Ta5Mn4Ni (P4/mmm) (+3% biaxial strain in the (001) plane) was studied in MACE-MPA-0 (machine-learned potential), where its total energy per atom referenced to zero strain equals 27.96 meV/atom and its average in-plane stress (σxx + σyy)/2 (tensile > 0) equals 10.06 GPa.
Within DFT-PBEsol, trigonal SrMg₅P₄ (strontium magnesium phosphide) (P-3m1) (under +0.75% shear between [11-20] and [0001]) is found to have a total energy per atom referenced to zero strain of 0.140 meV/atom and a τ of 0.287 GPa.